Compound; Space group; System; Method; Remark; Phonon frequency at 50% thermal conductivity accumulation [THz]; Phonon mean free path (MFP) at which cumulative κ reaches 50% of the total [nm]
zinc-blende BP; -; Cu on the B site, charge -2, no free-carrier scattering, 1e20 defects/cm³, 300 K, relaxation-time approximation; r²SCAN + T-matrix and Boltzmann transport; this method missed its lab check on dopants that give free carriers; 3.2; 470
β-Ga2O3; C2/m; interstitial Ni, charge +2, 2 unpaired electrons, no free-carrier scattering, 1e20 defects/cm³, 300 K, relaxation-time approximation; HSE06 (partly with r²SCAN force constants) + T-matrix and Boltzmann transport; "the same calculation in r2SCAN missed its lab check on dopants that give free carriers; the defect's scattering is probably a little low; leaves out scattering by the defect's spin or reorientation"; 1.9; 85